| Crystal | Symmetry | Theory | Conduction-band effective mass [m0] |
|---|---|---|---|
| SrMgBiI | R-3m, no. 166 | r²SCAN+rVV10 | 0.37 |
| rambergite (manganese sulfide) | - | r²SCAN | 2.00 |
| Tl2NbBr4Cl2 | C2/m | r²SCAN+rVV10 | 4.90 |
| C12H16BN6NaS3 | P-1, no. 2 | r²SCAN+rVV10 | 4.50 |
| C11H10O2 | P21, no. 4 | r²SCAN+rVV10 | 2.60 |
| Ag2Cu3Cl8 | P-1, no. 2 | r²SCAN | 12.00 |
| RbLu(SeO4)2 | P-3, no. 147 | r²SCAN | 0.61 |
| hafnium carbodiimide | Pbcn, no. 60 | r²SCAN | 1.10 |
| metatelluric acid | Pc, no. 7 | r²SCAN+rVV10 | 0.60 |
| RhPS4 | P-1, no. 2 | r²SCAN+rVV10 | 1.20 |
| yttrium oxide | Pbca, no. 61 | r²SCAN | 2.00 |
| Rb4Ce3YS8 | R-3m, no. 166 | r²SCAN+rVV10 | 1.10 |
| C20H10F10 | P-1, no. 2 | r²SCAN+rVV10 | 5.60 |
| Fr3Mn2Br7 | I4/mmm, no. 139 | r²SCAN+U+rVV10 | 0.39 |
| C9H9Br3N2O3 | P-1, no. 2 | r²SCAN+rVV10 | 6.80 |
| CsPb2CrBr8 | P-1, no. 2 | r²SCAN+U+rVV10 | 15.00 |
| NaLiFe2Si4O12 | C2, no. 5 | r²SCAN+U | 40.00 |
| (NH4)2Se2 | Amm2, no. 38 | r²SCAN+rVV10 | 0.29 |
| Li4PtHfO6 | C2, no. 5 | r²SCAN | 2.60 |
| Bi2CuMnO6 | C2, no. 5 | r²SCAN+U | 1.20 |
| CsNa2TlI4 | P2/m, no. 10 | r²SCAN+rVV10 | 0.60 |
| C18H14CuN8 | P-1, no. 2 | r²SCAN+rVV10 | 50.00 |
| CsP7 | Pbcm | r²SCAN+rVV10 | 2.10 |
| Rb3K2CuSb2 | R-3m, no. 166 | r²SCAN+rVV10 | 0.22 |